Simulation summary

formula & space group & functional & compression modulus [GPa] & observed \\
\hline
MnCo$_8$Ni & P3m1 & PET-OMat-S (machine-learned potential) & 132 & - \\
body-centered cubic Mo & - & PBEsol & 280 & bulk modulus = 267 GPa (isothermal, pressure derivative fixed from ultrasonics, diamond anvil cell XRD) \\
LaScMn$_2$O$_6$ & P-3m1 & MACE-MPA-0 (machine-learned potential) & 146 & - \\
B2 CoAl & Pm-3m & PBEsol & 195 & bulk modulus = 162 GPa (CsCl type) \\